{"formula": "Pt3Nb5O", "sg": "#193", "case": "r²SCAN geometry", "xc": "HSE06 + Boltzmann transport with a constant relaxation time", "remark": "the same calculation in r2SCAN missed its lab check on Hall coefficients for a constant mean free path; the mean Hall coefficient's sign depends on the scattering that is assumed; may not be converged; so anisotropic that a polycrystal's value can lie far from the mean", "normal Hall coefficient at 295 K (low field along a, negative for n-type conduction) [×10⁻¹⁰ m³/C]": 0.999, "RH (ordinary, B → 0, B ∥ c, T = 295 K, negative if electron-like) [×10⁻¹⁰ m³/C]": -5.51, "ordinary ⟨RH⟩ (295 K, B → 0, orientation average) [×10⁻¹⁰ m³/C]": -1.17}